DFT results

compound, case, method, remark, result
acid hydrolysis of the Si-C bond of Si(OH)₃-C₂H₅ by H₃O⁺ in water (cluster model of an as-deposited or plasma-treated low-k film), "3 extra explicit H2O, [etchant] = 1 M, dissociative mechanism", ωB97M-V/SMD//B3LYP-D4, "this method missed its lab check; no saddle was found, so a constrained structure stands in for it; probably too high, as the hydronium must stay beside the bond", G(TS2) − ΣG(isolated reactants) for the Si–O bond-forming step at 25 °C 144.0 kJ/mol
"the aqueous cleavage of the In-O bond of In(OH)2(H2O)-OGa(OH)2(H2O) (a cluster model of an oxide of In, Ga, Zn or Sn, such as IGZO or ITO) by HF2⁻", "3 further explicit waters, etchant at 1 mol/L, a path on which the metal first binds the new group", ωB97M-V/C-PCM//B3LYP-D4, "this method missed its lab check; includes the metal's uptake of water; the metal may hold too few waters; forms with a further bridge, which can be much lower, were left out", G(TS2) − ΣG(isolated reactants) for the In–F bond-forming step at 25 °C -66.0 kJ/mol
"Si-Ge bond breaking by acid hydrolysis (H₃O⁺, aqueous) in the SiH(GeH₃)(OH)-GeH₃ cluster model of SiGe", "3 extra explicit H2O, [etchant] = 1 M, direct route, no adduct", ωB97M-V/C-PCM//B3LYP-D4, "this method missed its lab check; in ωB97M-V/SMD it lies below a neighboring minimum, so is no barrier from that side; probably too high, as the hydronium must stay beside the bond", free energy of the second transition state (2 hydrogen transfers) with respect to the isolated reactants at 25 °C 125.4 kJ/mol
neutral Ga–Sb bond hydrolysis in GaCl₂(H₂O)–SbH₂ (GaSb cluster model) in water, "neat H₂O, hydrolytic route, 3 added explicit H₂O", ωB97M-V/SMD//B3LYP-D4, "this method missed its lab check; no saddle was found, so a constrained structure stands in for it; includes the metal's uptake of water; the metal may hold too few waters", "Gibbs energy at 25 °C of the second transition state, where the gallium–antimony bond breaks, referenced to infinitely separated reactants 59.8 kJ/mol"
rupture of the Si-O bond between SiF₃ and OAl(OH)₃ in the monoanionic Al silicate cluster by H₃PO₄ in water, "3 additional explicit water molecules, 1 M etchant, associative mechanism", r2SCAN-D4/SMD//B3LYP-D4, "this method missed its lab check; in ωB97M-V/SMD it lies below a neighboring minimum, so is no barrier from that side; includes the metal's uptake of water; the metal may hold too few waters; forms with a further bridge, which can be much lower, were left out", Gibbs free energy of the second transition state (H transfer) relative to the separated reactants at 25 °C -8.3 kJ/mol
the aqueous oxidation of the Si-Sb bond of SiH2(OH)-SbH2 (a cluster model of antimony-doped silicon) by H2O2 with NH3, "3 further explicit waters, etchant at 1 mol/L, its parts already together, multistep oxidation", ωB97M-V/C-PCM//B3LYP-D4, "this method missed its lab check; in ωB97M-V/SMD it lies below a neighboring minimum, so is no barrier from that side", "Gibbs energy at 25 °C of the second transition state, where the silicon–antimony bond breaks, referenced to infinitely separated reactants 18.8 kJ/mol"
"aq. Cl₂ oxidation of In(OH)₂(H₂O)-AsH₂ (In-As bond, InAs cluster model)", multistep oxidation in 1 M etchant with 3 extra explicit solvent waters, r2SCAN-D4/SMD//B3LYP-D4, "this method missed its lab check; no saddle was found, so a constrained structure stands in for it; includes the metal's uptake of water; the metal may hold too few waters", "G(TS2) − ΣG(isolated reactants) for the As–O bond-forming step at 25 °C -251.3 kJ/mol; G(TS3, In-As breaking) − ΣG(isolated reactants) at 25 °C -250.4 kJ/mol"
aqueous-phase reaction of H₂O₂ with the titanium silicate model cluster TiF₃–OSi(OH)₃ that breaks the Ti–O bond but preserves the O–O bond, "with 3 extra explicit water molecules and 1 M etchant, route where the new group first attaches to the metal", r2SCAN-D4/SMD//B3LYP-D4, "this method missed its lab check; in ωB97M-V/SMD it lies below a neighboring minimum, so is no barrier from that side; includes the metal's uptake of water; the metal may hold too few waters; forms with a further bridge, which can be much lower, were left out", Gibbs free energy of the second transition state (H transfer) relative to the separated reactants at 25 °C -26.5 kJ/mol; Gibbs free energy of TS3 (H transfer) relative to the separated reactants at 25 °C -39.7 kJ/mol; Gibbs free energy change at 25 °C from the separated reactants to transition state 4 (H-transfer step) -42.1 kJ/mol
wet-etch step in which OH⁻(aq) breaks the Ge-Ge bond of Ge(SiH₃)₂(OH)-GeH₃ (cluster model of SiGe), "3 additional explicit water molecules, 1 M etchant, associative mechanism", PBE0-D3(BJ)/SMD//B3LYP-D4, this method missed its lab check, Gibbs energy change from the separated reactants to transition state 2 (Ge–Ge bond scission) at 25 °C 72.8 kJ/mol
"aq. H₂O₂ oxidation of In(OH)₂(H₂O)-AsH₂ (In-As bond, InAs cluster model)", "no additional explicit water molecules, 1 M etchant, stepwise oxidation", ωB97M-V/C-PCM//B3LYP-D4, "this method missed its lab check; in ωB97M-V/SMD it lies below a neighboring minimum, so is no barrier from that side; includes the metal's uptake of water; the metal may hold too few waters", free energy of the second transition state (2 hydrogen transfers) with respect to the isolated reactants at 25 °C -202.7 kJ/mol
H₃PO₄-assisted aqueous hydrolysis of the Si-O bond in SiF₂-O of the strained-SiO₂ ring model SiF₂O(SiH₂O), "3 additional explicit water molecules, 1 M etchant, associative mechanism", LC-ωPBE-D3(BJ)/SMD//B3LYP-D4, "this method missed its lab check; in ωB97M-V/SMD it lies below a neighboring minimum, so is no barrier from that side", Gibbs free energy of TS2 (Si–O bond cleavage with 2 H transfers) relative to the separated reactants at 25 °C -36.0 kJ/mol
F⁻-induced scission of the Si-Cl bond of the halogen-etched Si model cluster Si(SiH₃)₃-Cl in water, "3 additional explicit water molecules, 1 M etchant, associative mechanism", LC-ωPBE-D3(BJ)/SMD//B3LYP-D4, "this method missed its lab check; no saddle was found, so a constrained structure stands in for it", "Gibbs energy at 25 °C of the second transition state, where the silicon–chlorine bond breaks, referenced to infinitely separated reactants -9.6 kJ/mol"
aqueous Si–N hydrolysis of the SiF₃-NHSi(NH₂)₃ cluster model of SiN_x with water as the attacking species, associative reaction in pure water with 3 more waters included explicitly, ωB97M-V/SMD//B3LYP-D4, "this method missed its lab check; in ωB97M-V/SMD it lies below a neighboring minimum, so is no barrier from that side", Gibbs free energy of the second transition state (H transfer) relative to the separated reactants at 25 °C 12.2 kJ/mol
Si–Cl cleavage reaction of SiH₃-Cl with HF₂⁻ in water, "3 additional explicit water molecules, 1 M etchant, associative mechanism", ωB97M-V/C-PCM//B3LYP-D4, "this method missed its lab check; no saddle was found, so a constrained structure stands in for it", "Gibbs energy at 25 °C of the second transition state, where the silicon–chlorine bond breaks, referenced to infinitely separated reactants -29.6 kJ/mol"
OH⁻-induced splitting of the Ge–N bond in the oxidized germanium nitride surface model GeF₃-NHGe(OH)₃ under aqueous conditions, "3 additional explicit water molecules, 1 M etchant, associative mechanism", ωB97M-V/C-PCM//B3LYP-D4, "this method missed its lab check; in ωB97M-V/SMD it lies below a neighboring minimum, so is no barrier from that side", free energy of the second transition state (2 hydrogen transfers) with respect to the isolated reactants at 25 °C -52.4 kJ/mol; Gibbs free energy of TS3 (Ge-O bond formation) relative to the separated reactants at 25 °C -102.1 kJ/mol
F⁻-induced scission of the Si-Br bond of the halogen-etched Si model cluster SiH₂(SiH₃)-Br in water, "3 additional explicit water molecules, 1 M etchant, associative mechanism", PBE0-D3(BJ)/SMD//B3LYP-D4, "this method missed its lab check; no saddle was found, so a constrained structure stands in for it", "Gibbs energy at 25 °C of the second transition state, where the silicon–bromine bond breaks, referenced to infinitely separated reactants -23.8 kJ/mol"